According to r2SCAN+U+rVV10, W2HI2Br3 (No. 40) has a theoretical density of 5.86 g/cm3 and an energy relative to competing phases of 84 meV/atom.
According to r2SCAN, Si3As2P (Amm2) has a theoretical density of 2.92 g/cm3 and a cohesive energy of 3.97 eV per atom.
At the r2SCAN level, CdSb2O6 (P-31m) shows a theoretical density of 6.49 g/cm3, an energy relative to competing phases of -47 meV/atom and a cohesive energy of 4.12 eV per atom.
According to r2SCAN+rVV10, Hg3OCl (I213) has a theoretical density of 9.64 g/cm3, an energy relative to competing phases of 150 meV/atom and a cohesive energy of 1.62 eV per atom. In experiments on Hg3OCl (poyarkovite, C2/c), the density is 9.88 g/cm³ (X-ray density).